DFT results

rhombohedral CaSnN2 (space group R-3m, rhombohedral), neutral vacancy on the tin sublattice, 28-atom supercell, elemental reference states; r2SCAN+D3(BJ) (remark: doubtful: it includes the strain energy of another functional's geometry); defect formation energy: 7.59 eV
InAlPSb (space group Pmc21), neutral In vacancy, 32-atom cell, from the pure elements; PBEsol (remark: doubtful); defect formation energy: 2.02 eV
CsPb2F5 (space group I4/mmm), neutral Pb vacancy, 32-atom cell, from the pure elements; r2SCAN; defect formation energy: 4.29 eV
hexagonal BaMg6Ga4 (space group P-6m2, hexagonal), neutral vacancy on the gallium sublattice (9-fold site), 33-atom supercell, elemental reference states; r2SCAN+SOC; defect formation energy: 1.66 eV
In6Ga2P3As5 (space group P1), neutral In vacancy (site 5 of 6), 32-atom cell, from the pure elements; HSE06 (remark: doubtful: it includes the strain energy of another functional's geometry); defect formation energy: 4.62 eV
trigonal La2Y3LuO9 (space group P3m1, trigonal), neutral lutetium antisite on the yttrium site (site 2 of 3), 45-atom supercell, elemental reference states; r2SCAN; defect formation energy: 0.21 eV
monoclinic ZrTiSe3Te (space group Pm, monoclinic), neutral tellurium antisite on the titanium site (next to 6 Se), 24-atom supercell, elemental reference states; HSE06+D3(BJ) (remark: doubtful: it includes the strain energy of another functional's geometry); defect formation energy: 3.75 eV
tetragonal HfZrCu2Sn4 (space group P4mm, tetragonal), neutral zirconium antisite on the copper site, 32-atom supercell, elemental reference states; r2SCAN (remark: doubtful); defect formation energy: 0.76 eV
hexagonal Rh6In3B2Sn2 (space group P-62m, hexagonal), neutral indium antisite on the rhodium site, 26-atom supercell, elemental reference states; PBEsol; defect formation energy: 1.58 eV
In8Te2Se3S3, neutral vacancy on the tellurium sublattice (site 2 of 2) in a sheet, 32-atom supercell, elemental reference states; HSE06 (remark: doubtful: it includes the strain energy of another functional's geometry); defect formation energy: 1.82 eV
La4As3Se (space group P2/c), neutral Se vacancy, 32-atom cell, from the pure elements; LDA (remark: doubtful: it includes the strain energy of another functional's geometry); defect formation energy: 4.88 eV
trigonal Sr3Ag2Zn2P4 (space group P-3m1, trigonal), neutral vacancy on the silver sublattice, 33-atom supercell, elemental reference states; HSE06 (remark: doubtful: it includes the strain energy of another functional's geometry); defect formation energy: 0.47 eV
orthorhombic TiW2NbO8 (space group Pmmm, orthorhombic), neutral vacancy on the tungsten sublattice (site 2 of 2), 36-atom supercell, elemental reference states; OFR2 (remark: doubtful: it includes the strain energy of another functional's geometry); defect formation energy: -0.22 eV
rhombohedral RbK2LaBr6 (space group R3, rhombohedral), neutral vacancy on the lanthanum sublattice, 40-atom supercell, elemental reference states; PBEsol; defect formation energy: 10.89 eV
tetragonal Ca2Ni3ZnSi4 (space group P-4m2, tetragonal), neutral vacancy on the silicon sublattice (site 1 of 3), 30-atom supercell, elemental reference states; HSE06 (remark: doubtful: it includes the strain energy of another functional's geometry); defect formation energy: 2.00 eV
tetragonal KSb4F13 (space group I-4, tetragonal), neutral vacancy on the antimony sublattice, 36-atom supercell, elemental reference states; HSE06; defect formation energy: 3.81 eV
orthorhombic Ba4BiI5 (space group Immm, orthorhombic), neutral vacancy on the barium sublattice (6-fold site), 30-atom supercell, elemental reference states; PBEsol; defect formation energy: 4.08 eV
rhombohedral Ba4NiO6 (space group R-3c, rhombohedral), neutral vacancy on the oxygen sublattice, 44-atom supercell, elemental reference states; HSE06; defect formation energy: 0.42 eV
triclinic Ge10Si5C (space group P1, triclinic), neutral vacancy on the silicon sublattice (site 1 of 5), 32-atom supercell, elemental reference states; r2SCAN+SOC (remark: doubtful: it includes the strain energy of another functional's geometry); defect formation energy: 2.60 eV
orthorhombic manganese(II) tungstate (space group Cmcm, orthorhombic), neutral vacancy on the manganese sublattice, 36-atom supercell, elemental reference states; HSE06 (remark: not the ground state; doubtful: it includes the strain energy of another functional's geometry); defect formation energy: 5.06 eV
CaCu2AlS4 (space group I-42m), neutral S-on-Al antisite, 32-atom cell, from the pure elements; r2SCAN+D3(BJ)-ATM (remark: doubtful: it includes the strain energy of another functional's geometry); defect formation energy: 4.87 eV
tetragonal Sr2Al7Si (space group P-4m2, tetragonal), neutral strontium self-interstitial, 40-atom supercell, elemental reference states; rMS-RPBEl (remark: doubtful: it includes the strain energy of another functional's geometry); defect formation energy: 4.28 eV
monoclinic In6GaAs2Sb5 (space group Cm, monoclinic), neutral antimony antisite on the arsenic site (next to 1 Ga and 3 In), 42-atom supercell, elemental reference states; LDA (remark: doubtful: it includes the strain energy of another functional's geometry); defect formation energy: 0.14 eV
trigonal Ge6SSe4Te (space group P3m1, trigonal), neutral selenium antisite on the germanium site (site 6 of 6), 48-atom supercell, elemental reference states; LDA (remark: doubtful: it includes the strain energy of another functional's geometry); defect formation energy: 1.78 eV